Calculated properties

formula; space group; method; remark; hole mass (harmonic mean over directions) [m_e]
In1 Sb1 Se2 Te1; R3m; PBEsol; doubtful: the gap is so narrow that the bands may be inverted; 0.434